Formula	Symmetry	Case	Functional	Remark	Electron affinity (EA) [eV]
HfNAt	Pmmn	sheet, 1 layer	r2SCAN+rVV10	-	3.7
V₂MnBr₆	C2/m, no. 12	two-dimensional crystal, 1-layer slab	r2SCAN	not the ground state	3.7
In₈TeS₂Se₅	Pm, no. 6	two-dimensional crystal, 2-layer	BEEF-vdW	doubtful	4.7
LiSr₂RuO₆ (100)	I4/m, no. 87	5.4 Å thick	HSE06	-	4.2
RaPbTeO6	P312	(11-20) surface, 5.5 Å film	HSE12s	-	4.6
LaAgPb (112̄0)	P6₃mc, no. 186	4.9 Å thick	PBEsol	-	3.7
RhAsS	Pca21	(010) surface, 17.3 Å film	TASK	-	4.3
In₂GaP₂Sb (100)	I4̄m2, no. 119	4.2 Å thick	PBEsol	-	4.1
Tl₅BiTe₄	-	film, in (110) orientation,, thickness ≈ 9 Å, indices referred to the ordered cell, Ag substituted for the outermost Tl	r2SCAN	-	3.8
ScSbSe₂Te	Cm, no. 8	two-dimensional crystal, 1-layer slab	N12	doubtful	3.6
CsIBr₂ (112̄0)	R3̄m, no. 166	9.6 Å thick	r2SCAN+SOC	-	4.0
Al₂SiS (110)	I4̄2d, no. 122	3.9 Å thick	WC	-	3.8
Bi2OS2	-	sheet	PBEsol	-	3.4
4H-AgI	P63mc	sheet, 4 layers	r2SCAN+D3(BJ)	-	3.9
InSnSe₃	-	two-dimensional crystal	r2SCAN-L	-	4.7
KIO₂F₂ (100)	Pca2₁, no. 29	4.1 Å thick	r2SCAN	-	2.6